DFT results

[r2SCAN] delafossite AgCoO2 (space group R-3m), (01-15) surface, no spin: surface energy = 1.53 J/m2
[r²SCAN+rVV10] cubic PdSr(110) slab (space group #221): surface energy = 0.77 J/m2